LaZnAl (Imm2) by r²SCAN (remark: doubtful: the average over energy may be far from the value at the Fermi level itself, and can even change the other way) -> density of states within about 0.4 eV of the Fermi level 0.521 states/eV per atom
NbFeRh<sub>6</sub> (P4/mmm, #123) by GGA-PBEsol -> density of states within about 0.4 eV of the Fermi level 0.854 states/eV per atom, spin polarisation near the Fermi level 10.12 %, largest spin moment on one atom 3.041 μB